m-HfO<sub>2</sub>, complex formed by O-site S and a Hf-site vacancy (SO–VHf), charge -1, spin 1/2, on the O site with 3 Hf at a mean 2.08 Å, about C1 symmetry, nucleus: S with 1 O at 1.61 Å and 2 Hf at 2.77 to 3.30 Å, part of the defect and with the most spin
functional: hybrid DFT (HSE06)
remark: this charge is never the stable one
quadrupole coupling constant (QCC) eQV_zz/h for sulfur-33: 47.0 MHz
η<sub>Q</sub>: 0.84
N↑ − N↓ in the atom's Voronoi cell: 0.625 electrons
net s-electron spin within the atom's projector augmented-wave sphere: 0.017 electrons
p-orbital spin population in the atom's PAW sphere: 0.419 electrons
atomic d spin population ρ<sub>d</sub> (PAW sphere): 0.005 electrons

wurtzite ZnO, complex formed by O-site S and O-site S (SO–SO), charge +1, spin 1/2, about Cs symmetry, nucleus: S with 4 Zn at 2.27 to 2.34 Å, part of the defect and with the most spin, mean of 2 alike
functional: DD-PBE0 on HSE06 geometries
remark: this charge is never the stable one
quadrupole coupling constant (QCC) eQV_zz/h for sulfur-33: -20.5 MHz
N↑ − N↓ in the atom's Voronoi cell: 0.345 electrons